DFT results

ωB97M-V//ωB97X-D3(BJ) gives dissociative electron ionisation of an isolated MoCl2(CO) molecule giving neutral MoCl(CO), Cl⁺ and 2 outgoing electrons (remark: not checked against measurements; a ground state's spin is unsure) a thermochemical threshold at 0 K of 16.57 eV. ωB97M-V//ωB97X-D3(BJ) gives the fragmentation of gaseous ZrCl3(O2CH) into ZrCl3 and O2CH⁻ upon electron capture (remark: not checked against measurements) a thermochemical threshold at 0 K of 1.79 eV. r2SCAN-D4//ωB97X-D3(BJ) predicts that the gas-phase dissociative electron attachment e⁻ + ZnH(OtBu) → ZnH + OtBu⁻ (remark: not checked against measurements) has a thermochemical threshold at 0 K of 1.94 eV. PBE0-D3(BJ)//ωB97X-D3(BJ) predicts that the gas-phase dissociative electron attachment e⁻ + SrCp2 → SrCp⁻ + Cp (remark: not checked against measurements) has a thermochemical threshold at 0 K of 2.99 eV. r2SCAN-D4//ωB97X-D3(BJ) predicts that F⁻ formation from gaseous SnF2(NH2)2 by electron-induced ion-pair dissociation, leaving SnF(NH2)2⁺ (remark: not checked against measurements) has a thermochemical threshold at 0 K of 9.17 eV. B2GP-PLYP-D3(BJ)//ωB97X-D3(BJ) predicts that F-atom loss on electron ionization of gaseous WF3 (products: WF2⁺ + F + 2 e⁻) (remark: not checked against measurements; a ground state's spin is unsure) has a thermochemical threshold at 0 K of 13.79 eV. r2SCAN-D4//ωB97X-D3(BJ) gives the gas-phase dissociative electron attachment e⁻ + TeMe(SMe) → Te(SMe)⁻ + CH3 (remark: not checked against measurements) a thermochemical threshold at 0 K of 0.08 eV. PBE0-D3(BJ)//ωB97X-D3(BJ) gives the polar dissociation of an isolated TiF4(C2H4) molecule to TiF4⁻ and C2H4⁺ by electron impact (remark: not checked against measurements) a thermochemical threshold at 0 K of 8.78 eV. r2SCAN-D4//ωB97X-D3(BJ) gives the gas-phase ion-pair formation e⁻ + HfCpCl2 → HfCpCl⁺ + Cl⁻ + e⁻ (remark: not checked against measurements) a thermochemical threshold at 0 K of 8.24 eV. B2GP-PLYP-D3(BJ)//ωB97X-D3(BJ) predicts that the gas-phase dissociative electron attachment e⁻ + MoCp2Cl → MoCpCl⁻ + Cp (remark: not checked against measurements) has a thermochemical threshold at 0 K of 2.85 eV. CCSD(T)//ωB97X-D3(BJ) gives the reaction MoCl3Br2(g) + e⁻ → MoCl3Br(g) + Br⁻(g) (remark: not checked against measurements; some of this molecule's thresholds have a large triples correction) a thermochemical threshold at 0 K of -1.99 eV. CCSD(T)//ωB97X-D3(BJ) gives the gas-phase dissociative electron attachment e⁻ + WH2F → WH2⁻ + F (remark: not checked against measurements) a thermochemical threshold at 0 K of 4.99 eV.